Q: What does DFT-PBEsol give for TaMo3 [#223]?
A: The enthalpy of formation is 0.08 eV atom⁻¹.

Task: estimate the PBE+U result for KNa2NiF5 [#127].
Answer: enthalpy of formation -2.57 eV atom⁻¹